Calculated properties

Q: What does AM05 give for Ni2LuB2C(100) surface (No. 139) (film thickness 3.4 Å)?
A: The density of states within about 0.2 eV of the Fermi level is 0.518 states/eV per atom.

Q: What does DFT-PBEsol give for a 2D slab of Si4H (F-terminated in place of the outermost H)?
A: The electron affinity is 5.9 eV.

Q: What does DFT-PBE give for a (100) surface slab of PtPdS2 (~9 Å thick ({101} of the parent tetragonal lattice), outermost S replaced by Se)?
A: The ionization potential is 5.2 eV.

Q: What does DFT (LDA) give for ordered Sn0.5Si0.25Ge0.25SSe (No. 5)?
A: The electron effective mass is 0.27 m_e.

Q: What does DFT (r2SCAN) give for a (100) surface slab of NiTiSi2 (~8 Å thick, indexed on the ordered crystal's axes)?
A: The work function is 4.3 eV.

Task: estimate the DFT-PBEsol result for ordered Sn0.5Ge0.5 (No. 156) (remark: doubtful).
Answer: density of states within about 0.4 eV of the Fermi level 0.080 states/eV per atom

Task: estimate the DFT-PBE result for N substituting for O in RuO2 (P42/mnm) (1 in 16).
Answer: density of states within about 0.4 eV of the Fermi level 0.631 states/eV per atom

Task: estimate the DFT (r2SCAN) result for the (100) surface of ZrTi4N5 (C2/m) (8.8 Å film).
Answer: work function 3.8 eV

Q: What does DFT-PBEsol give for ordered Sc2Mg0.5Zn0.5S4 (No. 216)?
A: The hole mass (harmonic mean over directions) is 0.476 m_e, the shear modulus (Hill average) is 28.60 GPa, the Young's modulus (Hill average) is 76.52 GPa, the highest zone-centre vibration of the computed cell is 374.3 cm⁻¹ and the energy of mixing from Sc2ZnS4 and Sc2MgS4 in the Fd-3m structure is 2.267 meV/atom.

Task: estimate the DFT-PBEsol result for ordered Cs2SiAs1.5P0.5 (No. 8).
Answer: electron effective mass 0.56 m_e

Q: What does DFT-PBE give for MoZrSi(110) surface (No. 69) (film thickness 8.8 Å)?
A: The work function is 3.8 eV.

Task: estimate the PBE0@PBE result for a (10-10) surface slab of ZnSe (thickness ~10 Å, O replacing the outermost Se atoms).
Answer: electron affinity 4.0 eV

Q: What does HSE06@PBE give for alpha-MgH2(001) surface (film thickness 6.0 Å)?
A: The calculated band gap is 4.6 eV.

Q: What does DFT-PBEsol give for the (0001) surface of Mn3Ge (P63/mmc) (6.2 Å film) (remark: doubtful)?
A: The mean distance to the nearest neighbour is 2.462 Å, the distance between the film's outermost nuclei is 4.597 Å and the shortest distance between two atoms is 2.421 Å.

Q: What does DFT-PBE give for ordered In0.5Al0.5P0.5Sb0.5 (No. 156)?
A: The density of states within about 0.2 eV of the Fermi level is 0.082 states/eV per atom.

Q: What does RPBE give for Al4SiO8 (No. 12)?
A: The calculated smallest direct gap is 4.774 eV.
In experiments on Al4SiO8 (mullite, Pbam), the band gap is 7.7 eV (single crystal, 2:1-mullite).